Simulation summary

Formula  Space group  Case  Method  Speed of sound (longitudinal, polycrystalline) [km/s]  Polycrystalline transverse sound velocity [km/s]  θ$_{D}$ from elastic constants [K]
half-Heusler ScAuSn  F-43m  -  DFT-PBEsol  4.303  2.333  276.4
atokite (SnPd$_{3}$)  -  with the lattice vectors of Pd$_{3}$Pb  DFT-PBEsol  4.364  2.227  292.1
intermetallic TiCu$_{2}$Al  Fm-3m  P = 4 GPa  PET-OMAD-S (machine-learned potential)  5.849  2.912  415.4
half-Heusler ZnLiP  -  -  PET-OMAD-S (machine-learned potential)  6.109  3.795  502.8
CsRb3H4  Pm-3m  -  DFT-PBEsol  2.796  1.695  184.9
ZrTiC$_{2}$ (zirconium titanium carbide)  P4/mmm  -  DFT-PBEsol  8.945  5.411  790.4
intermetallic YAu  Pm-3m  with the lattice vectors of YCu  PET-OMAD-S (machine-learned potential)  4.119  1.917  236.5
Ga4PN3  P-43m  -  PET-OMAD-S (machine-learned potential)  6.698  3.781  528.0